Calculated properties

At the SCAN level, Hg substituting for Au in PdAu in R-3m (1 in 16) shows an average DOS within approximately ±0.4 eV of the Fermi level of 0.590 states/eV per atom. According to SevenNet-l3i5 (machine-learned potential), In2AsSb in P3m1 has an atomic volume of 33 A^3/atom. According to DFT (PBEsol), Mg6P3Br2Cl in No. 155 has a theoretical density of 2.543 g/cm3, a mean NN distance of 2.601 Å, an a-axis lattice constant of 7.876 Å, a unit-cell edge length c of 15.82 Å, a mean Cl–neighbor distance (5 nearest neighbors) of 2.574 Å and a mean Br–neighbor distance (5 nearest neighbors) of 2.658 Å. At the MACE-MPA-0 (machine-learned potential) level, CoIrCl6 in C2 (remark: doubtful: it includes the strain energy of another functional's geometry) shows an E_f of -0.6 eV atom⁻¹.